{"formula": "LaNi₉In₂", "sg": "P4/mbm, No. 127", "case": "(100) surface, 8.2 Å thick film", "xc": "r²SCAN+rVV10", "density of states within about 0.2 eV of the Fermi level [states/eV per atom]": 0.855, "spin polarisation near the Fermi level [%]": -50.72, "largest spin moment on one atom [μB]": 0.630}
{"formula": "scheelite zirconium orthogermanate", "case": "(101) surface, 8.8 Å thick film", "xc": "TASK", "electron affinity [eV]": 1.49}
{"formula": "V₃Ga₂", "sg": "P4/mbm, No. 127", "case": "(100) surface, 13.0 Å thick film", "xc": "HSE06 hybrid DFT", "density of states within about 0.2 eV of the Fermi level [states/eV per atom]": 0.460}
{"formula": "VMn₂Co", "sg": "Fm-3m, No. 225", "case": "(110) surface, 8.0 Å thick film", "xc": "MS-PBEl", "remark": "doubtful", "density of states within about 0.2 eV of the Fermi level [states/eV per atom]": 0.483, "spin polarisation near the Fermi level [%]": -5.84, "largest spin moment on one atom [μB]": 3.406}
{"formula": "V₄Co₂Ni₃", "sg": "Fmm2, No. 42", "xc": "r2SCAN meta-GGA", "volume [Å³ per atom]": 11.5}
{"formula": "Pb4SSe3", "sg": "Pmm2", "case": "neutral Pb vacancy (site 1 of 3), 32-atom cell", "xc": "r2SCAN meta-GGA", "remark": "doubtful", "net spin moment of the cell [μB]": 0.000}
{"formula": "Zr5C3Sn2", "sg": "P-1", "case": "neutral Zr vacancy (site 2 of 3), 30-atom cell", "xc": "HISS", "density of states within about 0.4 eV of the Fermi level [states/eV per atom]": 0.274}
{"formula": "Y₂Ni₄ZnAs₃", "sg": "P-4m2, No. 115", "case": "neutral V(Y), 30-atom supercell, elemental reference states", "xc": "r²SCAN+rVV10", "formation energy [eV]": 4.49}
{"formula": "Pb₃SeTe₂", "sg": "Pmmn, No. 59", "case": "(010) surface, 12.7 Å thick film", "xc": "rSCAN", "ionization potential [eV]": 4.73}
{"formula": "Bi₂S₂Se", "case": "neutral V(Se) in a sheet, supercell of 35 atoms", "xc": "DFT (PBEsol)", "ionization potential [eV]": 5.55}
{"formula": "Ge₇S₂Te₅", "sg": "Cm, No. 8", "case": "Bi(Te) (site 3 of 5), on 1 of 15 sublattice sites", "xc": "r2SCAN meta-GGA", "calculated widest gap near the Fermi level [eV]": 0.385, "calculated gap between filled and empty levels [eV]": 0.000}
{"formula": "InGaAl₃N₅", "sg": "Cm, No. 8", "case": "neutral V(Al) (site 2 of 3), supercell of 30 atoms", "xc": "r²SCAN+rVV10", "net spin moment of the cell [μB]": 3, "largest spin moment on one atom [μB]": 0.580}
{"formula": "HfNb₂Mo", "sg": "P4/mmm, No. 123", "case": "Cr(Nb), on 1 of 16 sublattice sites", "xc": "vdW-DF3-opt2", "density of states within about 0.4 eV of the Fermi level [states/eV per atom]": 1.169}
{"formula": "KLaSSe", "sg": "R3m, No. 160", "xc": "r²SCAN+SOC", "remark": "doubtful: it includes the strain energy of another functional's geometry", "formation energy [eV per atom]": -2.16}
{"formula": "ZnGa₂SiAs₄", "sg": "I-42m, No. 121", "case": "In(Ga), on 1 of 10 sublattice sites", "xc": "r2SCAN meta-GGA", "substitution energy [eV]": 0.30}
{"formula": "Cd₅ZnSeTe₅", "sg": "Cm, No. 8", "case": "Sb(Te) (site 1 of 5), on 1 of 15 sublattice sites", "xc": "DFT (PBEsol)", "substitution energy [eV]": 1.50}
{"formula": "RuCo₂NiAl₄", "sg": "C2, No. 5", "xc": "HSE06 hybrid DFT", "density of states within about 0.4 eV of the Fermi level [states/eV per atom]": 0.214, "spin polarisation near the Fermi level [%]": 14.32, "largest spin moment on one atom [μB]": 1.219}
{"formula": "CaMgAu₂", "sg": "P4/mmm, No. 123", "case": "(110) surface, 4.8 Å thick film", "xc": "r2SCAN meta-GGA", "work function [eV]": 3.16}
{"formula": "PdNiAuIn₂", "sg": "P3m1, No. 156", "case": "neutral Ni(Pd) (next to 4 Au, 4 In and 3 Pd), supercell of 30 atoms", "xc": "r2SCAN meta-GGA", "density of states within about 0.4 eV of the Fermi level [states/eV per atom]": 0.459}
{"formula": "TiPt₂S₃Se₃", "sg": "Cm, No. 8", "case": "neutral V(S) (site 1 of 3), 27-atom supercell, elemental reference states", "xc": "PET-OMat-S+D3(BJ) (machine-learned potential)", "formation energy [eV]": 1.65}
{"formula": "Fe₄Pd₄Ni₅", "case": "(100)-oriented film, film thickness ~9 Å, plane indexed on the ordered lattice, Mn replacing the outermost Fe atoms", "xc": "HSE06 hybrid DFT", "largest spin moment on one atom [μB]": 4.286}
{"formula": "Hf₂ZnC", "sg": "P6₃/mmc, No. 194", "case": "P(C), on 1 of 8 sublattice sites", "xc": "vdW-DF-cx", "remark": "doubtful: it includes the strain energy of another functional's geometry", "substitution energy [eV]": 0.71}
{"formula": "Sr2Rh3AgSb4", "sg": "P-4m2", "case": "neutral Rh vacancy (4-fold site), 30-atom cell, from the pure elements", "xc": "r2SCAN meta-GGA", "formation energy [eV]": 0.29}
{"formula": "Cu₂CdSiSSe₃", "sg": "Cm, No. 8", "case": "(010) surface, 4.0 Å thick film", "xc": "HSE06 hybrid DFT", "mean distance to the nearest neighbour [Å]": 2.273, "distance between the film's outermost nuclei [Å]": 3.771, "shortest distance between two atoms [Å]": 2.182}
{"formula": "KAgF₅", "sg": "C2/m, No. 12", "xc": "DFT (PBEsol)", "bulk modulus [GPa]": 18}
{"formula": "CoNi", "sg": "Pnma, No. 62", "case": "(100) surface, 8.5 Å thick film", "xc": "r²SCAN+rVV10", "remark": "doubtful: it includes the strain energy of another functional's geometry", "surface energy [J/m²]": 2.73}
{"formula": "K₃ScTa₂O₉", "sg": "P-3m1, No. 164", "case": "Zr(Ta), on 1 of 6 sublattice sites", "xc": "r²SCAN+SOC", "substitution energy [eV]": 1.82}
{"formula": "LuBiO₃", "sg": "R3c, No. 161", "case": "(11-20) surface, 5.9 Å thick film", "xc": "r²SCAN+D4", "electron affinity [eV]": 1.78}
{"formula": "InBiTe₂", "sg": "R3m, No. 160", "case": "(11-20) surface, 13.1 Å thick film", "xc": "DFT-LDA", "ionization potential [eV]": 4.78}
{"formula": "BaAg2Zn2", "sg": "I4/mmm", "case": "(100) surface, 9.4 Å film", "xc": "r²SCAN+SOC", "density of states within about 0.2 eV of the Fermi level [states/eV per atom]": 0.434}
{"formula": "tantalum diboride (TaB₂)", "sg": "P-3m1, No. 164", "case": "Ga(Ta), on 1 of 18 sublattice sites", "xc": "HSE06 hybrid DFT", "remark": "doubtful: it includes the strain energy of another functional's geometry", "substitution energy [eV]": 4.17}
{"formula": "lacunar spinel V₄GaSe₈", "sg": "F-43m, No. 216", "case": "(001) surface, 10.0 Å thick film", "xc": "r2SCAN meta-GGA", "remark": "doubtful: the cells may differ in a second way, such as a distortion that only some of them made, so their differences needn't come from the stated change", "ionization potential [eV]": 5.58}